Zn₂PbSn in Pm, +2% biaxial strain in the (001) plane
functional: optB86b-vdW
atomic volume: 23 Å³/atom